When a Si dangling bond (backed by three N) with the Si replaced by As, near the interface of Si3N4 on the polar faces of GaN (5.1 Å deep in a-Si3N4 on N-face GaN (000-1), interface 2) is calculated with r2SCAN (remark: one site in one model; one charge is only metastable; the same calculation in HSE06 missed its lab check), the trap energy ET − EV for the -1/-2 transition, with respect to the GaN valence band is 2.74 eV.
We ran HSE06 ΔSCF on a Si atom (bonded to 2 O at 1.62 to 1.63 Å and 2 C at 1.79 to 1.89 Å; 2.4 Å from the defect's centre; 0.1 Å into the amorphous SiO2 from the interface) at N on C's site with added H (charge 0; 2.1 Å into the 4H-SiC from the interface) in a stack of SiO2/4H-SiC(11-20) interface (remark: atoms' shifts narrowly missed their lab check; one small model of the interface; the frozen core made Si's shifts 12% too large in test molecules) and found that its defect-induced shift in the Si 2p binding energy of the same atom is 0.41 eV.
When loss of the acetylacetonate ligand from Al(acac)I2* giving AlI2* + acac* on Al-terminated NiAl(100) (acac: acetylacetonate) is calculated with harmonic transition-state theory on RPBE//rev-vdW-DF2 (remark: a lower path, on which other bonds change too, may exist; only an estimate, as no saddle converged), the decadic logarithm of the forward rate coefficient in s⁻¹ at 200 °C is 3.4, the decadic logarithm of the forward rate coefficient in s⁻¹ at 300 °C is 5.1, the decadic logarithm of the forward rate coefficient in s⁻¹ at 400 °C is 6.3 and the log10 of the reaction probability per gas-surface collision at 300 °C is -0.1.
We ran PBEsol at r²SCAN's lattice on S_{C}–Vac_{Si} in 4H-silicon carbide (4H structure, net charge -2, Cs-symmetric geometry) and found that its average S–Si bond length over 3 bonds to the defect S is 2.194 Å.
When In_{Si}–Ni_{i} in diamond cubic silicon (space group Fd-3m, No. 227) (net magnetization 1 μB (q = 0), 0 μB (q = -1), metastable geometry for q = 0) is calculated with HSE06 (remark: from an extrapolated curve; such barriers missed their lab check, and real ones can be far lower), the classical activation energy for hole capture at charge -1, from the CC diagram is 0.12 eV.
We ran r²SCAN ΔSCF on r²SCAN+rVV10 geometries on a surface O atom (bonded to 3 Al; 1.3 Å below the adsorbate-free surface's top heavy atom) beside intact adsorbed MeOH on pristine am-Al2O3 surface (surface concentration Γ = 0.90 nm⁻²) (remark: one small patch, and a learned potential made the glass; at best metastable, as a reacted form is lower) and found that its O 1s core-level binding energy (CLBE, from the surface's pre-adsorption vacuum level, aligned to one measured peak) is 537.42 eV, its oxygen 1s core-electron binding energy shift (ΔCEBE) from the same level in the substrate is 0.55 eV, its O 1s initial-state shift vs. the substrate line is 0.45 eV and its core-hole screening contribution to the O 1s BE shift relative to the substrate signal is 0.10 eV.
We ran r2SCAN on a Zn atom (with a share of the trapped electrons; neighbours O at 1.91, 2.03 and 2.17 Å; nearest metal Zn at 2.55 Å; 1.9 Å from the defect) at an O vacancy holding one H (charge -1; as H on metal; the missing O was bonded to 1 In and 3 Zn; nearest metals Zn at 1.9 Å, Zn at 2.1 Å, Zn at 2.1 Å, In at 2.2 Å and Zn at 3.1 Å) in amorphous In-Zn oxide (In:Zn = 1:3) (remark: a learned potential made the glass; it may ionize in a larger cell; metals trap two of the electrons, and in HSE06 such forms are almost never as stable as charge +1) and found that its excess s-electron population in the atomic sphere over that of the same atom in the absence of the defect is 0.11.
We ran optB88-vdW//rev-vdW-DF2 on Ru(cyclo[C(CHCH3)CHCHCHCHCH])(chd)* dissociation on Ru(0001) (forming Ru(chd)* + cyclo[C(CHCH3)CHCHCHCHCH]*) (chd: 1,3-cyclohexadiene) (remark: the same calculation in rev-vdW-DF2 missed its lab check; an adsorbate's ring lies on the surface, and has nearly left its metal; the barrier may be too low, as DFT didn't follow the whole path) and found that its transition-state energy relative to the adsorbed reactant is 0.33 eV.